Compound; Space group; System; Functional; Remark; Result
V3Si5Ge; C2; -; r2SCAN; -; "density of states within about 0.4 eV of the Fermi level 0.445 states/eV per atom; highest zone-centre vibration of the computed cell 427.3 cm⁻¹; energy of mixing from VGe2 and VSi2 in the P6222 structure 17.99 meV/atom"
Mg6IrRh2Cu3; C2/m; -; BLYP; -; density of states within about 0.4 eV of the Fermi level 0.353 states/eV per atom
monoclinic GaAl5N5As; Cm; -; OFR2; -; density of states within about 0.4 eV of the Fermi level 0.062 states/eV per atom
monoclinic LaBi2Sb; C2/m; -; r2SCAN; -; density of states within about 0.4 eV of the Fermi level 0.532 states/eV per atom
monoclinic Hf10PbSi; C2/m; -; HSE06; -; density of states within about 0.4 eV of the Fermi level 0.614 states/eV per atom
orthorhombic Co3NiV2Si6; Fmm2; -; MVS; -; density of states within about 0.4 eV of the Fermi level 0.335 states/eV per atom
trigonal Ta2Nb3TiC6; P3m1; -; SCAN; -; density of states within about 0.4 eV of the Fermi level 0.323 states/eV per atom
monoclinic Ca2Os2Ge2C; C2/m; -; HSE06; -; density of states within about 0.4 eV of the Fermi level 0.268 states/eV per atom
tetragonal LiCu2Ni; P4/mmm; -; PBEsol+SOC; -; density of states within about 0.4 eV of the Fermi level 0.529 states/eV per atom
trigonal Pt9CdIn2; P-3m1; -; LDA; -; "density of states within about 0.4 eV of the Fermi level 0.726 states/eV per atom; energy of mixing from Pt3In and Pt3Cd in the Pm-3m structure 0.077 meV/atom"
tetragonal TaRu3Si2; P4/mmm; -; r2SCAN+D3(BJ)-ATM; -; density of states within about 0.4 eV of the Fermi level 0.476 states/eV per atom
hexagonal WVMo2S8; P-6m2; -; r2SCAN+D3(BJ); -; "density of states within about 0.4 eV of the Fermi level 0.099 states/eV per atom; spin polarisation near the Fermi level -49.71 %; largest spin moment on one atom 0.946 μB"
Ti5Al; Cmmm; -; HSE06; -; density of states within about 0.4 eV of the Fermi level 0.831 states/eV per atom
cubic Laves phase NbCr2; -; -; HSE06; -; density of states within about 0.4 eV of the Fermi level 0.662 states/eV per atom
tetragonal ordered W0.5Mo0.5Si2; P4/nmm; -; r2SCAN; -; density of states within about 0.4 eV of the Fermi level 0.086 states/eV per atom
monoclinic Cu4AlGaS6; Cm; (001) plane strained biaxially by -1.2%; MS-B86bl; -; density of states within about 0.4 eV of the Fermi level 0.509 states/eV per atom
orthorhombic Si2GeP4; Imma; -; LDA (VWN); -; density of states within about 0.4 eV of the Fermi level 0.412 states/eV per atom
monoclinic Ti2Nb2VFe; C2/m; -; HSE06; -; "density of states within about 0.4 eV of the Fermi level 0.548 states/eV per atom; highest zone-centre vibration of the computed cell 368.2 cm⁻¹; energy of mixing from Ti2V3Fe and Ti2Nb3Fe in the R-3m structure 30.03 meV/atom"
hexagonal MgAlB4; P6/mmm; (2,2) superlattice; LDA; -; density of states within about 0.4 eV of the Fermi level 0.122 states/eV per atom
tetragonal Mn2Fe4Al3In3; I4/mmm; -; HISS; -; "density of states within about 0.4 eV of the Fermi level 0.259 states/eV per atom; spin polarisation near the Fermi level 1.22 %; largest spin moment on one atom 4.415 μB"
rhombohedral Au6TeSe6; R-3m; -; r2SCAN; -; density of states within about 0.4 eV of the Fermi level 0.413 states/eV per atom
Pb4Hg2Se5Te; P-3m1; -; r2SCAN+SOC; -; density of states within about 0.4 eV of the Fermi level 0.160 states/eV per atom
monoclinic LaNi; C2/m; -; PBEsol; -; "density of states within about 0.4 eV of the Fermi level 1.206 states/eV per atom; highest zone-centre vibration of the computed cell 257.5 cm⁻¹"
Zr8AgAuIn2; C2/m; -; HISS; -; "density of states within about 0.4 eV of the Fermi level 0.602 states/eV per atom; energy of mixing from Zr4AgIn and Zr4AuIn in the Cmmm structure 0.709 meV/atom"
Sc6Co3IrSn2; I4mm; -; r2SCAN; doubtful: it relaxed to a cell whose proportions differ from the given one's by over 8%; "density of states within about 0.4 eV of the Fermi level 0.346 states/eV per atom; spin polarisation near the Fermi level 33.56 %; shear modulus (Hill average) 52.12 GPa; Young's modulus (Hill average) 133.1 GPa; highest zone-centre vibration of the computed cell 296.8 cm⁻¹; largest spin moment on one atom 1.557 μB"
trigonal Hg4SiGe3Te4; P3m1; -2.25% biaxial (0001) strain at constant perpendicular cell length; LDA; -; "density of states within about 0.4 eV of the Fermi level 0.281 states/eV per atom; mean in-plane stress, positive in tension -2.487 GPa"
orthorhombic BaMgZnGa2; F222; -; PBEsol; -; density of states within about 0.4 eV of the Fermi level 0.514 states/eV per atom
monoclinic ordered Mg0.6Zn0.3Cd0.1; Cm; -; LDA; -; density of states within about 0.4 eV of the Fermi level 0.317 states/eV per atom
orthorhombic MoMnIrGe; Imm2; -; PBEsol; doubtful; "density of states within about 0.4 eV of the Fermi level 0.389 states/eV per atom; spin polarisation near the Fermi level 35.23 %; highest zone-centre vibration of the computed cell 263.2 cm⁻¹; largest spin moment on one atom 2.657 μB"
tetragonal Y6InAgZn4; I4/mmm; -; r2SCAN; -; "density of states within about 0.4 eV of the Fermi level 0.729 states/eV per atom; highest zone-centre vibration of the computed cell 175.8 cm⁻¹; energy of mixing from Y3AgZn2 and Y3InZn2 in the P4/mmm structure 1.287 meV/atom"
orthorhombic WAlSe2S2; Cmmm; -; optB88-vdW; -; density of states within about 0.4 eV of the Fermi level 0.582 states/eV per atom
monoclinic Sc2ZrPdPt2; C2/c; -; PBEsol; -; "density of states within about 0.4 eV of the Fermi level 0.526 states/eV per atom; shear modulus (Hill average) 44.76 GPa; Young's modulus (Hill average) 121.7 GPa; highest zone-centre vibration of the computed cell 237.7 cm⁻¹; Poisson's ratio (Hill average) 0.359; longitudinal speed of sound in a polycrystal 4.458 km/s"